Calculated properties

Compound; Space group; System; Method; Remark; Result; lab value
BiAsSe3; Pnma; -; HSE; -; calculated least direct gap 0.95 eV; -
(021)-oriented Pd3Ca2 surface; Cmce; -; r²SCAN; -; work function 2.48 eV; -
(011)-oriented Sn3CoAg8Te4S8 surface; Fmm2; -; r²SCAN+rVV10; -; surface energy 0.43 J/m2; -
(010)-oriented Ti2ScN3 surface; Immm; -; the study of adsorption in HSE06 (starting from r²SCAN's structures); -; "adsorption energy of H by HSE06 0.21 eV; adsorption energy of Cl by HSE06 -1.88 eV; adsorption energy of H less that of Cl by HSE06 2.09 eV"; -
AlCoO3; P21/m; -; r²SCAN+U+rVV10; -; formation energy -2.13 eV/atom; -
Ga2Ti; I41/amd; -; GGA-PBEsol; -; magnetic moment 0.00 μB/atom; -
VLuO3 perovskite; -; -; r²SCAN; -; bulk modulus 205 GPa; -
(10-1)-oriented CuCoZr2Ge2 surface; P21/m; slab: large; r²SCAN; -; adsorption energy of F by r2SCAN -2.576 eV; -
stannite copper zinc tin sulfide; -; -; r²SCAN+rVV10; -; "density 4.66 g/cm³; energy above competing phases 6 meV/atom; cohesive energy 3.79 eV/atom"; density 4.54 g/cm³ (kesterite, powder, measured density, not X-ray, direct density measurement)
ScYN2; R-3m; W-on-Sc substitution; a hydrogen-like model (on r²SCAN's band mass); a hydrogen-like estimate; "defect's donor level by HSE06, below the conduction-band bottom 0.00 eV; defect's deepest level by HSE06, from the nearer band edge 0.01 eV"; -
zircon-type gadolinium chromate(V); -; -; HSE; -; calculated band gap 1.82 eV; -
HfSe2; P-3m1; interstitial H; the study of a defect (r²SCAN+rVV10, against HSE06's band edges); -; defect's formation energy in mid-gap, under the growth that favours it 1.46 eV; -
CaY; R-3m; -; r²SCAN; -; bulk modulus 28 GPa; -
In3Te4; R-3m; -; rev-vdW-DF2; -; magnetic moment 0.00 μB/atom; -
indium sesquioxide (In2O3); Pnma; -; HSE; -; "complexity factor of the electrons in HSE06 1; electron mass in HSE06, in the lightest direction 0.16 mₑ; electron mass in HSE06, in the heaviest direction 0.19 mₑ; least vertical distance from the electrons' band to the next, near its edge, in HSE06 1.84 eV; assured complexity factor of the electrons in HSE06 1; assured density-of-states mass of the electrons in HSE06 0.17 mₑ"; -
(110)-oriented chalcopyrite magnesium silicon arsenide surface; -; -; r²SCAN; on (110), C next to Si, H to As; energy of CH4's fragments side by side in r2SCAN -0.64 eV; -
Cu4PtZr; F-43m; -; r²SCAN+rVV10; -; formation energy -0.43 eV/atom; -
Al3Ga28SbO48; P1; -; r²SCANh; -; formation energy -2.17 eV/atom; -
(112)-oriented SnAg2Sc surface; P4/mmm; -; r²SCAN; -; surface energy 1.00 J/m2; -
Zr3Mg; Pm-3m; face: (1 1 1); r²SCAN; -; "surface energy of the lowest termination of (111) 0.99 J/m²; work function of the lowest termination of (111) 4.07 eV"; -
Mg3Si2Se6; P-31c; -; HSE; -; calculated band gap 3.19 eV; -
Lu2NiAg; Fm-3m; -; r²SCAN; -; magnetic moment 0.00 μB/atom; -
Sc2Ba3O6; I4/mmm; -; optB86b-vdW; -; magnetic moment 0.00 μB/atom; -
(001)-oriented Ru2RbS2 surface; I4/mmm; -; r²SCAN; -; work function 1.78 eV; -
Hg5Tl2Te8; I-4m2; -; r²SCAN+rVV10; -; magnetic moment 0.00 μB/atom; -
Pd3Sr2P3; Immm; -; r²SCAN; -; "shear modulus 49 GPa; Young's modulus 125 GPa"; -
(10-13)-oriented Hf2LaN3 surface; P-3m1; -; r²SCAN; -; surface energy 1.52 J/m2; -
TeSe; P1; -; HSE; -; "calculated least direct gap 1.09 eV; calculated band gap with spin-orbit coupling 0.86 eV"; Se0.5Te0.5 (alloy, P3121): optical gap 0.75 eV (approximate, nominal composition, optical absorption)
Rh2Ca3Sb3; Cmcm; -; r²SCAN; -; volume 23.8 Å³/atom; -
PdNd2Sb4; P-4m2; -; r²SCAN+rVV10; -; bulk modulus 73 GPa; -
Cu2ZnSiSe2S2; C2; (101) surface; r²SCAN; -; surface energy 0.50 J/m2; -
TaCe6O12; R-3; -; r²SCAN; -; bulk modulus 148 GPa; -